First-principles data

HSE06 hybrid DFT gives Ba2LaSbO6 in R-3, no. 148 a net magnetic moment of 0.00 μB/atom.
linear response in PBEsol gives Pt7Al in Fm-3m, no. 225 an electron-phonon coupling λ of 0.46.